Computed values

formula, system, method, remark, log10(k/s⁻¹) from the adsorbed state at 250 °C
Ge(100)-(2×1) with H-Ge-Ge-H surface dimers (one H per dimer atom), "reaction Ge-H* + MoOCl4 → Ge-MoOCl3* + HCl, 1.28 nm² cell, gas at 10 Pa", transition-state theory on rev-vdW-DF2//r2SCAN+rVV10, this method missed its lab check on sticking probabilities; an electron probably moves on adsorption; the path was followed in a higher electronic state; with estimated vibrations, 3.5